Calculations on KO24P6RbTi4 in R-3, No. 148 with r2SCAN shifted to the HSE06 gap yield a long-wavelength limit of the optical refractive index n∞ of 1.82, a high-frequency relative permittivity of 3.32, a real part of the complex refractive index at 589 nm of 1.87, a long-wavelength birefringence of 0.028, a birefringence Δn at 589 nm of 0.030 and a νd of 23.
Calculations on Bi2MgZrO6 in R3 with r2SCAN shifted to the HSE06 gap with spin–orbit coupling yield a long-wavelength limit of the optical refractive index n∞ of 2.31, a high-frequency relative permittivity of 5.32, a real part of the complex refractive index at 589 nm of 2.41, a long-wavelength birefringence of 0.065, a birefringence Δn at 589 nm of 0.085 and a νd of 17.
With r2SCAN+rVV10 shifted to the HSE06 gap, we obtain for K3Ca2US6 in C2/m a long-wavelength limit of the optical refractive index n∞ of 2.06, a high-frequency relative permittivity of 4.24, a real part of the complex refractive index at 589 nm of 2.14, a long-wavelength birefringence of 0.068, a birefringence Δn at 589 nm of 0.085 and a νd of 17.
Calculations on CoF7Li4 in Imm2, No. 44 with r2SCAN+U shifted to the HSE06 gap yield a long-wavelength limit of the optical refractive index n∞ of 1.41, a high-frequency relative permittivity of 1.99, a real part of the complex refractive index at 589 nm of 1.43, a νd of 36, a direct optical absorption onset E_onset at 1 μm⁻¹ of 4.41 eV and a computed excess of the optical onset over the energy gap of 0.26 eV.
With r2SCAN+rVV10 shifted to the HSE06 gap, we obtain for beta-Al2Te3 a long-wavelength limit of the optical refractive index n∞ of 2.60, a high-frequency relative permittivity of 6.78, a real part of the complex refractive index at 589 nm of 2.84, a long-wavelength birefringence of 0.077, a birefringence Δn at 589 nm of 0.161 and a direct optical absorption onset E_onset at 1 μm⁻¹ of 2.78 eV.
With r2SCAN shifted to the HSE06 gap, we obtain for CrN4Y2 in P21/m, No. 11 a long-wavelength limit of the optical refractive index n∞ of 2.71, a high-frequency relative permittivity of 7.36, a real part of the complex refractive index at 589 nm of 2.94, a long-wavelength birefringence of 0.138, a birefringence Δn at 589 nm of 0.185 and a direct optical absorption onset E_onset at 1 μm⁻¹ of 2.78 eV.
Calculations on F8IrLi2Sr in P-1, No. 2 with r2SCAN shifted to the HSE06 gap yield a long-wavelength limit of the optical refractive index n∞ of 1.53, a high-frequency relative permittivity of 2.34, a real part of the complex refractive index at 589 nm of 1.55, a long-wavelength birefringence of 0.061, a birefringence Δn at 589 nm of 0.073 and a direct optical absorption onset E_onset at 1 μm⁻¹ of 2.53 eV.
With r2SCAN+rVV10 shifted to the HSE06 gap, we obtain for C2H6F3NOSi in P21/c, No. 14 a long-wavelength limit of the optical refractive index n∞ of 1.47, a high-frequency relative permittivity of 2.15, a real part of the complex refractive index at 589 nm of 1.48, a long-wavelength birefringence of 0.063, a birefringence Δn at 589 nm of 0.066 and a νd of 83.
Calculations on AgPdF6 in P-1 with r2SCAN shifted to the HSE06 gap yield a long-wavelength limit of the optical refractive index n∞ of 2.05, a high-frequency relative permittivity of 4.20, a real part of the complex refractive index at 589 nm of 2.24, a long-wavelength birefringence of 0.119, a birefringence Δn at 589 nm of 0.154 and a direct optical absorption onset E_onset at 1 μm⁻¹ of 2.38 eV.
Calculations on GeHP in Cmc21, No. 36 with r2SCAN+rVV10 shifted to the HSE06 gap yield a long-wavelength limit of the optical refractive index n∞ of 2.99, a high-frequency relative permittivity of 8.92, a real part of the complex refractive index at 589 nm of 3.44, a long-wavelength birefringence of 0.211, a birefringence Δn at 589 nm of 0.378 and a direct optical absorption onset E_onset at 1 μm⁻¹ of 2.14 eV.
Calculations on Br6KLiPb2 in R3, No. 146 with r2SCAN shifted to the HSE06 gap with spin–orbit coupling yield a long-wavelength limit of the optical refractive index n∞ of 2.08, a high-frequency relative permittivity of 4.34, a real part of the complex refractive index at 589 nm of 2.23, a long-wavelength birefringence of 0.018, a birefringence Δn at 589 nm of 0.020 and a direct optical absorption onset E_onset at 1 μm⁻¹ of 2.67 eV.
With r2SCAN+rVV10 shifted to the HSE06 gap, we obtain for AgInSe4Si in I-4, No. 82 a long-wavelength limit of the optical refractive index n∞ of 2.55, a high-frequency relative permittivity of 6.51, a real part of the complex refractive index at 589 nm of 2.78, a long-wavelength birefringence of 0.054, a birefringence Δn at 589 nm of 0.065 and a direct optical absorption onset E_onset at 1 μm⁻¹ of 2.51 eV.